When the (010) surface plane of monoclinic C6H12O in #7 is calculated with r²SCAN+rVV10, the surface energy per unit area is 0.1 J m⁻².

When gahnite (Al2ZnO4) is calculated with DFT (r2SCAN), the ρ_calc is 4.62 g/cm^3, the E_hull (compound itself excluded from the hull) is -66 meV atom⁻¹ and the cohesive energy (E_coh) is 5.76 eV atom⁻¹. Experimentally, it has a density of 4.58 g/cm³ (spinel).

We ran the study of doping limits (r²SCAN, against HSE06's band edges) on Tl3LaO6 in Ia-3 and found that its E_pin(p-type) − E_VBM is 1.70 eV and its n-type Fermi-level pinning position below the conduction band edge is -1.32 eV.

We ran DFT (r2SCAN) on the (0001) surface plane of α-Ta2C in #164 (remark: on (0001), with the saddle 0.45 eV below the gas) and found that its kinetic barrier to dissociative adsorption of H2O gas with the r2SCAN meta-GGA is 0.00 eV.

We ran r²SCAN+rVV10 on the (10-14) surface plane of rhombohedral TaSe7F48 in #148 and found that its surface energy per unit area is 0.1 J m⁻².

We ran DFT (r2SCAN) on orthorhombic Ca2MnAlO5 (calcium manganese aluminum oxide) in #46 (remark: the magnetic order is undecided) and found that its largest local moment is 3.28 μ_B, its saturation magnetization is 0.43 T, its magnitude of the spin polarisation of the Fermi-level density of states is 100 % and its energy change from FM to the most stable non-FM ordering is 2 meV per magnetic atom.

We ran DFT (r2SCAN) on the (10-11) surface plane of hexagonal intermetallic NaCo2Al9 in #191 (no spin) and found that its surface energy per unit area is 1.4 J m⁻².

When monoclinic Dy2MgZrO6 (dysprosium magnesium zirconium oxide) in #14 is calculated with hybrid DFT (HSE06) (remark: 4f levels left out), the calculated smallest direct gap is 6.36 eV.

When rhombohedral ScInTe3 (scandium indium telluride) in #160 is calculated with vdW-DF-cx, the formation energy is -0.7 eV atom⁻¹.

We ran hybrid DFT (HSE06) on cubic KUO3 (potassium uranium oxide) in #221 and found that its calculated bandgap is 3.8 eV.

We ran HSE06+D3 on tetragonal KInTe2 (potassium indium telluride) in #140 and found that its calculated bandgap is 1.7 eV.

When orthorhombic CsNa2AuS2 (cesium sodium gold sulfide) in #58 is calculated with r²SCAN+rVV10, the total magnetic moment per atom is 0.0 Bohr magnetons per atom.

We ran DFT (r2SCAN) on AuScW2O8 in P2/c and found that its shear modulus G is 29 GPa and its E-modulus is 82 GPa.

We ran r²SCAN+rVV10 on rhombohedral BaCa2As2O8 in #148 and found that its shear modulus G is 42 GPa and its E-modulus is 110 GPa.

We ran DD-RSH-CAM with spin-orbit coupling on WO2F2 in Pmc21 and found that its calculated bandgap is 6.3 eV.

When Sn5Se2I6 in C2/m is calculated with G0W0 with spin-orbit coupling, the calculated bandgap is 2.0 eV.